nitrided SiO2 on the polar faces of 4H-SiC, O atom (bonded to 1 H at 0.97 Å and 1 Si at 1.60 Å with an angle of 125°; bonded to the added H; 1.2 Å into the amorphous SiO2 from the interface at the C face (000-1) of 4H-SiC) at interstitial H (charge 0; spin moment 1 μB; 1.0 Å into the amorphous SiO2 from the interface at the C face (000-1) of 4H-SiC) in a stack; PBEsol ΔSCF on HSE06 geometries (remark: atoms' shifts narrowly missed their lab check; one small model of the interface; the H stays a proton, with its electrons on the stack's own atoms); initial-state part of the O 1s shift (relative to the mean line inside the amorphous SiO2 without the defect): 0.03 eV; final-state (screening) part of the O 1s shift (relative to the mean line inside the amorphous SiO2 without the defect): -0.41 eV
hydroxylated monoclinic ZrO2(-111), with 4.5 bridging OH per nm², O atom (in C6H18N3O3Zr; bonded to H and O; accepting an H bond from O, donating an H bond to O) of the adsorbed product of the step O-Zr(NMe2)3* + O3 → O-Zr(NMe2)2(NMeCH2-OOOH)* (earlier: Zr(NMe2)4 binds at O-H and loses NMe2 as HNMe2), coverage 0.75 per nm²; r2SCAN ΔSCF on r2SCAN+rVV10 geometries (remark: not checked against measurements; the product may have lower forms); initial-state part of the O 1s shift (relative to O bonded to O in gaseous O3): -0.80 eV
bare hexagonal La₂O₃(0001) surface, surface O atom (bonded to 3 La, and to Si of the adsorbate; 0.5 Å above the adsorbate-free surface's top heavy atom) beside the adsorbed product of the step SiMe3(NMe2) → SiMe3* + NMe2*, coverage 0.83 per nm²; r2SCAN ΔSCF on r2SCAN+rVV10 geometries (remark: its lab check passed, but had no case like this; the substrate's O line converged slowly; the product may have lower forms); initial-state part of the O 1s shift (relative to the substrate's own line): 1.22 eV
amorphous SiO2 on amorphous InGaZnO4 (model 2), O atom (bonded to 1 H at 0.97 Å and 2 Ga at 1.95 Å; bonded to the added H; 4.1 Å into the amorphous InGaZnO4 from the interface) at N on O's site with added H (charge +4; spin moment 2 μB; 2.6 Å into the amorphous InGaZnO4 from the interface) in a stack; PBEsol ΔSCF on HSE06 geometries (remark: atoms' shifts narrowly missed their lab check; one small model of the interface; includes a wider rearrangement of the stack); initial-state part of the O 1s shift (relative to the mean line inside the amorphous InGaZnO4 without the defect): 2.33 eV; final-state (screening) part of the O 1s shift (relative to the mean line inside the amorphous InGaZnO4 without the defect): 0.71 eV